First-principles data

formula & system & functional & remark & result \\
\hline
Co on an Al site at the Σ9 (221)[1$\bar{1}$0] symmetric tilt grain boundary of CsCl-structured RuAl & solute coverage of one atom per 0.80 nm² & r2SCAN meta-GGA & not checked against measurements; may not be fully relaxed; the fracture surfaces are metastable & Rice-Wang change in work of separation per solute atom, solute left in its as-cleaved position (negative if embrittling) 0.14 eV; change in ideal work of separation per area, solute remaining where cleavage leaves it 0.03 J m⁻²; surface binding energy of the solute with respect to a substitutional site in bulk RuAl, solute left in place on cleavage, negative for binding -0.05 eV \\
detachment of trimethylenemethane from Ru(tmm)(CO)$_2$ to form Ru(CO)$_2$ on Ru(0001) (reactant and both products adsorbed) & tmm: trimethylenemethane & harmonic transition-state theory on optB88-vdW//rev-vdW-DF2 & the same calculation in rev-vdW-DF2 missed its lab check on barriers; a ligand is bound by another atom than usual; the saddle has no imaginary mode on a rigid slab & 300 °C reverse rate constant per site at unit coverages, log10(k/s⁻¹) 4.9 \\